First-principles data

1. single-silanol-terminated (101) surface of α-cristobalite SiO₂ with a hydroxyl density of 4.9 nm⁻², etch step (*O)SnF3 + H2O(g) → *OH + SnF3(OH)(g) (H2O breaking the last Sn-O back bond; once the site has reacted with 2 HF; Sn in place of the reacting Si atom; the site also has a dative bond to *OH), 1.63 nm² cell: r2SCAN+rVV10 (remark: this method missed its lab check on barriers; a higher saddle may lie on the way; other bonds change too; the saddle may be that of another motion) energy barrier from the adsorbed reactants to the transition state 0.94 eV, E(TS) − E(separated reactants) -0.11 eV, activation energy Ea of the reverse reaction from an intermediate 0.49 eV